DFT results

Task: estimate the HISS result for monoclinic Ca2ZnNiRu [Cm] (remark: doubtful).
Answer: mixing enthalpy with respect to Immm Ca2ZnNi2 and Immm Ca2ZnRu2 -5.648 meV/atom

Q: What does LDA give for monoclinic Ca4Zn2NiRu3 [Cm] (remark: doubtful: it includes the strain energy of another functional's geometry)?
A: The mixing enthalpy with respect to Immm Ca2ZnNi2 and Immm Ca2ZnRu2 is 32.4 meV/atom.